DFT results

RPBE predicts that a single iron adatom at the B-type step edge, with its triangular microfacet, on titanium (0001) (remark: the adatom is metastable, as it's lower once it enters or rearranges the surface; functionals disagree on its spin) has an energy change on moving from the terrace to the foot of the step of -0.596 eV.
r2SCAN+rVV10 predicts that a single Ag adatom at a close-packed step of fcc Co(100) has an energy change on moving from the terrace to the foot of the step of -0.535 eV.
RPBE gives a single Mo adatom at an A step (with a square microfacet) of Os(0001) an energy change on moving from the terrace to the foot of the step of -1.292 eV.
PBEsol predicts that a single nickel adatom at the B-type step edge, with its triangular microfacet, on platinum (111) has an energy change on moving from the terrace to the foot of the step of -0.724 eV.
RPBE predicts that a single Bi adatom at a type-A step edge (square microfacet) of Al(111) has an energy change on moving from the terrace to the foot of the step of -0.266 eV.